Formula & Case & Functional & Remark & Energy relative to the rutile phase [meV per formula unit] \\
\hline
brookite TiO2 with 2 Al for Ti and 2 Sb for Ti in 8 formula units & fully optimized lattice, most stable atomic arrangement found & HSE06 on r2SCAN+rVV10 geometries & the same calculation in r2SCAN+rVV10 missed its lab check; these methods wrongly put other TiO2 phases below rutile; the brookite cell's phonons weren't tested & 69.8 \\
brookite (TiO2)_8 containing 7 substitutional Ge at Ti positions & one SQS supercell, lattice and ions fully relaxed & r2SCAN+rVV10 & this method missed its lab check; these methods wrongly put other TiO2 phases below rutile; the brookite cell's phonons weren't tested & 159.2 \\